Computed values

Compound, Space group, Functional, Result, measured
monoclinic HfZrMo4O16, C2, MACE-MPA-0 (machine-learned potential), Hill shear modulus 36.39 GPa; E_VRH 96.93 GPa; highest Γ-point phonon frequency of the simulation cell 1007 cm⁻¹; ΔH_mix relative to HfMo2O8 (C2/c) and ZrMo2O8 (C2/c) 0.188 meV/atom; Poisson's ratio νH in the Hill approximation 0.332; longitudinal sound speed in the polycrystalline material 5.373 km s⁻¹, -
hexagonal Ca3Ag3AsP2, P-6, MACE-MPA-0+D3(BJ) (machine-learned potential), Hill shear modulus 43.09 GPa; E_VRH 109.0 GPa; highest Γ-point phonon frequency of the simulation cell 255.1 cm⁻¹; ΔH_mix relative to CaAgAs (P-62m) and CaAgP (P-62m) 4.938 meV/atom; Poisson's ratio νH in the Hill approximation 0.265; longitudinal sound speed in the polycrystalline material 4.988 km s⁻¹, -
monoclinic InGa3Te2S2, Pm, rev-vdW-DF2, Hill shear modulus 14.53 GPa; E_VRH 36.83 GPa; highest Γ-point phonon frequency of the simulation cell 280.3 cm⁻¹; ΔH_mix relative to Ga2TeS (R3m) and In2TeS (R3m) 38.13 meV/atom; Poisson's ratio νH in the Hill approximation 0.267, -
tetragonal AgCu2PSe4, I-42m, SevenNet-l3i5 (machine-learned potential), Hill shear modulus 14.83 GPa; E_VRH 40.95 GPa; second-order elastic constant C11 72.46 GPa; second-order elastic constant C12 53.75 GPa; second-order elastic constant C13 49.53 GPa; second-order elastic constant C33 65.57 GPa, -
tetragonal LaSnSe, I4/mmm, PET-OMAD-S (machine-learned potential), Hill shear modulus 27.49 GPa; E_VRH 70.45 GPa; second-order elastic constant C11 109.8 GPa; second-order elastic constant C12 56.47 GPa; second-order elastic constant C13 25.34 GPa; second-order elastic constant C33 71.94 GPa, -
Co4Pt4Ni, I4/mmm, EAM (force field), Hill shear modulus 59.96 GPa; E_VRH 165.0 GPa; second-order elastic constant C11 323.2 GPa; second-order elastic constant C12 146.8 GPa; second-order elastic constant C13 197.9 GPa; second-order elastic constant C33 258.8 GPa, -
monoclinic Ga2AlAsTe2S, Cm, GGA-PBEsol, Hill shear modulus 23.69 GPa; E_VRH 58.42 GPa; highest Γ-point phonon frequency of the simulation cell 473.6 cm⁻¹; ΔH_mix relative to Ga2AlAsTe3 (Cm) and Ga2AlAsS3 (Cm) -11.76 meV/atom; Poisson's ratio νH in the Hill approximation 0.233; longitudinal sound speed in the polycrystalline material 3.791 km s⁻¹, -
hexagonal CdSnS2, P6_3mc, PET-MAD-S 1.6 (machine-learned potential), Hill shear modulus 9.27 GPa; E_VRH 25.43 GPa; second-order elastic constant C11 48.35 GPa; second-order elastic constant C12 34.42 GPa; second-order elastic constant C13 16.56 GPa; second-order elastic constant C33 65.50 GPa, -
monoclinic LiSrMgSiN3, C2/m, PET-MAD-S 1.6 (machine-learned potential), "Hill shear modulus 75.61 GPa; E_VRH 183.1 GPa; highest Γ-point phonon frequency of the simulation cell 904.5 cm⁻¹; Poisson's ratio νH in the Hill approximation 0.211; longitudinal sound speed in the polycrystalline material 7.535 km s⁻¹; speed of sound (shear waves, polycrystal) 4.562 km s⁻¹", -
tetragonal Zn2SSe, I-42d, GGA-PBEsol, Hill shear modulus 31.52 GPa; E_VRH 82.47 GPa; second-order elastic constant C11 97.41 GPa; second-order elastic constant C12 58.63 GPa; second-order elastic constant C13 58.92 GPa; second-order elastic constant C33 97.74 GPa, -
orthorhombic In4GaAsSb4, Imm2, GGA-PBEsol, "Hill shear modulus 22.70 GPa; E_VRH 58.54 GPa; Poisson's ratio νH in the Hill approximation 0.289; Vickers hardness predicted by an empirical model 3.427 GPa; longitudinal sound speed in the polycrystalline material 3.682 km s⁻¹; speed of sound (shear waves, polycrystal) 2.004 km s⁻¹", -
triclinic PtTeCl2, P-1, rev-vdW-DF2, Hill shear modulus 15.23 GPa; E_VRH 38.56 GPa; Poisson's ratio νH in the Hill approximation 0.266, -
tetragonal YCo2Ga2, P4/nmm, MACE-MPA-0 (machine-learned potential), Hill shear modulus 28.20 GPa; E_VRH 77.47 GPa; second-order elastic constant C11 143.5 GPa; second-order elastic constant C12 60.01 GPa; second-order elastic constant C13 94.99 GPa; second-order elastic constant C33 145.4 GPa, -
monoclinic Pt2Pd8Bi, C2/m, PET-OMAD-S (machine-learned potential), "Hill shear modulus 43.77 GPa; E_VRH 121.7 GPa; Poisson's ratio νH in the Hill approximation 0.390; longitudinal sound speed in the polycrystalline material 4.126 km s⁻¹; speed of sound (shear waves, polycrystal) 1.752 km s⁻¹; ΘD (elastic) 237.2 K", -
marcasite iron(II) disulfide, Pnnm, MACE-MPA-0 (machine-learned potential), "Hill shear modulus 116.5 GPa; E_VRH 290.5 GPa; Poisson's ratio νH in the Hill approximation 0.247; longitudinal sound speed in the polycrystalline material 8.347 km s⁻¹; speed of sound (shear waves, polycrystal) 4.838 km s⁻¹; ΘD (elastic) 674.0 K", "FeS2 (phase not stated): Debye temperature = 645 K (calorimetric, low-temperature limit); FeS2 (pyrite, Pa-3): shear modulus = 125.7 GPa (single crystal, 298 K), Young's modulus = 286.8 GPa (298 K, average value), Poisson's ratio = 0.15 (isotropic polycrystalline average), longitudinal speed of sound = 8.1 km/s (isotropic polycrystalline average), transverse speed of sound = 5.18 km/s (isotropic polycrystalline average)"
orthorhombic Zr4Ti3SnO16, Pmm2, rigid-ion Morse (force field), "Hill shear modulus 112.1 GPa; E_VRH 291.6 GPa; highest Γ-point phonon frequency of the simulation cell 988.2 cm⁻¹; Poisson's ratio νH in the Hill approximation 0.300; longitudinal sound speed in the polycrystalline material 8.754 km s⁻¹; speed of sound (shear waves, polycrystal) 4.678 km s⁻¹", -